Compound, Space group, Case, Functional, Calculated bandgap energy [eV]
MoSnSe₄, -, sheet, DFT (LDA), 0.00
AlTaS₄, Cmmm, -, revPBE, 0.00